Simulation summary

r²SCAN+SOC gives valence-band holes in BaLiAs (P-6m2) (remark: The undoped crystal's own electrons and holes change the coefficient by 10 μV/K or more up to 10¹⁸ per cm³ at 900 K, and the second set's often at heavier doping and lower temperature too. Those values hang on the gap, and on giving electrons and holes the same relaxation time. r2SCAN usually makes a gap too narrow. HSE06 gives these bands a gap of 1.20 eV) a Seebeck coefficient at 600 K (doping 1e+18 per cm³) of 545 μV/K, a Seebeck coefficient at 600 K (doping 1e+19 per cm³) of 350 μV/K, a Seebeck coefficient at 600 K (doping 1e+20 per cm³) of 179 μV/K and a Seebeck coefficient at 600 K (doping 1e+21 per cm³) of 78 μV/K.

r²SCAN+rVV10 predicts that MgPTe<sub>3</sub> (C2/m) (at 300 K) has a lattice thermal conductivity (a) of 3.0 W/(m K), a lattice thermal conductivity (b) of 2.9 W/(m K) and a lattice thermal conductivity (c) of 0.78 W/(m K).

r2SCAN meta-GGA predicts that AlRh<sub>4</sub>Mg<sub>2</sub>Ge (P4/mmm) has a plasma energy of 4.7 eV, a root mean square Fermi speed of 0.79 ×10⁶ m/s, a states of both spins at Fermi level of 0.19 per eV per atom, an electron phonon coupling lambda of 0.06, a transport electron phonon coupling of 0.08 and a phonon energy below which half of the transport coupling lies of 20 meV.

r²SCAN+U gives PdMnY<sub>2</sub>O<sub>6</sub> (P2<sub>1</sub>/c) (at 600 K) a lattice thermal conductivity (a) of 2.4 W/(m K), a lattice thermal conductivity (b) of 2.8 W/(m K) and a lattice thermal conductivity (c) of 2.2 W/(m K).